| Crystal | System | Theory | Remark | Result |
|---|---|---|---|---|
| α-aluminum oxide | C(O)–Cuᵢ center, charge -1, atom: Cu with 1 C at 1.89 Å, 5 O at 2.02 to 2.32 Å and 2 Al at 2.16 to 2.21 Å, part of the defect | DFT-r2SCAN | - | ground-state q_Bader(Cu) 0.34 e |
| GaSe-supported ZrSSe layer (Se-Zr-S bottom to top) in AbbA BaC registry | site order bottom to top, uppercase = anion, coherently strained layers | r²SCAN+rVV10 | not checked against measurements | VBM relative to the vacuum level above (at 0.18 of the way from Γ to K) -5.915 eV; layer 1 contribution to the VBM (layers counted from the bottom) 88 %; layer 2 contribution to the VBM (layers counted from the bottom) 12 %; M-point conduction-band minimum (CBM) measured from the upper-surface vacuum level -5.128 eV; fraction of the CBM state localized on layer 1 from the bottom 0.00 %; fraction of the CBM state localized on layer 2 from the bottom 100 % |